{"compound": "Ta4InC2As", "space_group": "P-6m2, No. 187", "method": "HSE12s", "near-Fermi-level density of states (DOS, window half-width ≈ 0.4 eV) [states/eV per atom]": 0.324}
{"compound": "Ru-Rh-Al compound RuRh2Al3", "space_group": "P4/mmm, No. 123", "method": "r2SCAN+rVV10+SOC", "near-Fermi-level density of states (DOS, window half-width ≈ 0.4 eV) [states/eV per atom]": 0.275}
{"compound": "Sr3NiAl3Ge2", "space_group": "P31m", "system": "neutral Al interstitial, 27-atom cell", "method": "HISS", "near-Fermi-level density of states (DOS, window half-width ≈ 0.4 eV) [states/eV per atom]": 0.171}
{"compound": "HfNbCSn", "space_group": "P-3m1, No. 164", "system": "neutral vacant C site (Va_C) (next to 6 Hf), 32-atom supercell", "method": "optB88-vdW", "near-Fermi-level density of states (DOS, window half-width ≈ 0.4 eV) [states/eV per atom]": 0.461}
{"compound": "barium bismuth phosphide Ba5Bi2P", "space_group": "P-1, No. 2", "method": "r2SCAN+rVV10", "near-Fermi-level density of states (DOS, window half-width ≈ 0.4 eV) [states/eV per atom]": 0.567}
{"compound": "Nb-In compound Nb2In", "space_group": "I4/mmm, No. 139", "system": "neutral vacant Nb site (Va_Nb), 27-atom supercell", "method": "SG4", "near-Fermi-level density of states (DOS, window half-width ≈ 0.4 eV) [states/eV per atom]": 0.928}
{"compound": "titanium selenide Ti5Se8", "space_group": "C2/m, No. 12", "system": "neutral B interstitial (B_i), 26-atom supercell", "method": "r2SCAN", "near-Fermi-level density of states (DOS, window half-width ≈ 0.4 eV) [states/eV per atom]": 0.608}
{"compound": "L12 FePt3", "space_group": "Pm-3m", "method": "PBEsol", "near-Fermi-level density of states (DOS, window half-width ≈ 0.4 eV) [states/eV per atom]": 1.116, "DOS spin polarization near EF [%]": -40.15, "maximum local spin moment [μ_B]": 3.183, "spin-orbit-induced magnetic anisotropy energy (positive for an easy axis) [meV per atom]": 0.000, "MCA energy density (+ easy axis, − easy plane) [MJ/m³]": 0.000, "μ_orb of the most magnetic element [μ_B]": 0.079, "observed": "ordered moment 3.3 μB (Cu3Au type, for Fe, 0 K, saturation moment); FePt3 (chemically disordered, Fm-3m): magnetic anisotropy constant 0.006 MJ/m³ (film, uniaxial Ku, disordered by ion irradiation)"}
{"compound": "MgScSe2", "space_group": "P-3m1", "method": "LDA", "near-Fermi-level density of states (DOS, window half-width ≈ 0.4 eV) [states/eV per atom]": 0.387}
{"compound": "Sr-Ir-Ag-Ga compound Sr2Ir3AgGa4", "space_group": "P-4m2, No. 115", "method": "HISS", "near-Fermi-level density of states (DOS, window half-width ≈ 0.4 eV) [states/eV per atom]": 0.361}
{"compound": "titanium tantalum vanadium silicide TiTa2VSi8", "space_group": "C2, No. 5", "method": "MGGAC", "near-Fermi-level density of states (DOS, window half-width ≈ 0.4 eV) [states/eV per atom]": 0.410}
{"compound": "lanthanum antimonide La2Sb", "space_group": "P4/nmm, No. 129", "system": "neutral vacant Sb site (Va_Sb), 24-atom supercell", "method": "PBEsol", "near-Fermi-level density of states (DOS, window half-width ≈ 0.4 eV) [states/eV per atom]": 1.344}
{"compound": "Pt5SSe4Te5", "space_group": "P3m1, No. 156", "system": "neutral vacant Te site (Va_Te) (site 4 of 5), 45-atom supercell", "method": "r2SCAN+rVV10", "near-Fermi-level density of states (DOS, window half-width ≈ 0.4 eV) [states/eV per atom]": 0.335}
{"compound": "Fe-Ru-Co-Ni compound Fe3RuCo2Ni2", "space_group": "Fmm2, No. 42", "method": "BEEF-vdW", "near-Fermi-level density of states (DOS, window half-width ≈ 0.4 eV) [states/eV per atom]": 1.192, "DOS spin polarization near EF [%]": -3.16, "maximum local spin moment [μ_B]": 2.514}
{"compound": "hP12-WB2", "method": "r2SCAN", "near-Fermi-level density of states (DOS, window half-width ≈ 0.4 eV) [states/eV per atom]": 0.249}
{"compound": "Mn5Si3-type Zr5Si3", "system": "In-on-Si substitution (In_Si), on 1 of 12 sublattice sites", "method": "HSE06", "near-Fermi-level density of states (DOS, window half-width ≈ 0.4 eV) [states/eV per atom]": 0.375}
{"compound": "Zr-Co-Al-Sn compound Zr3CoAl3Sn2", "space_group": "P31m, No. 157", "method": "PBEsol", "near-Fermi-level density of states (DOS, window half-width ≈ 0.4 eV) [states/eV per atom]": 0.595, "DOS spin polarization near EF [%]": -0.90, "maximum local spin moment [μ_B]": 0.633}
{"compound": "Ba3Ag8Ga3", "space_group": "P-1", "system": "La substituting for Ba (17-fold site), 1 in 6", "method": "r2SCAN", "near-Fermi-level density of states (DOS, window half-width ≈ 0.4 eV) [states/eV per atom]": 0.474}
{"compound": "W-Pt-Cu-Ag compound WPt3CuAg", "space_group": "I4/mmm, No. 139", "method": "OFR2", "near-Fermi-level density of states (DOS, window half-width ≈ 0.4 eV) [states/eV per atom]": 0.640}
{"compound": "Ti5Fe4Ga", "space_group": "P4/mmm", "method": "HSE06", "near-Fermi-level density of states (DOS, window half-width ≈ 0.4 eV) [states/eV per atom]": 0.258}
{"compound": "Mo8AlCdGe2C4", "space_group": "Imm2, No. 44", "method": "r2SCAN", "near-Fermi-level density of states (DOS, window half-width ≈ 0.4 eV) [states/eV per atom]": 0.514, "mixing enthalpy with respect to P-6m2 Mo4AlGeC2 and P-6m2 Mo4CdGeC2 [meV per atom]": 5.957}
{"compound": "vanadium fluoride VF3", "space_group": "Pnma, No. 62", "method": "PBEsol", "near-Fermi-level density of states (DOS, window half-width ≈ 0.4 eV) [states/eV per atom]": 0.635, "DOS spin polarization near EF [%]": 100, "maximum local spin moment [μ_B]": 1.619}
{"compound": "YRhBC", "space_group": "P4/nmm, No. 129", "method": "rMS-RPBEl", "near-Fermi-level density of states (DOS, window half-width ≈ 0.4 eV) [states/eV per atom]": 0.448}
{"compound": "Co-Ag-Cu compound Co3Ag3Cu", "space_group": "R3m, No. 160", "method": "r2SCAN-L", "near-Fermi-level density of states (DOS, window half-width ≈ 0.4 eV) [states/eV per atom]": 0.664, "DOS spin polarization near EF [%]": -58.37, "maximum local spin moment [μ_B]": 1.831}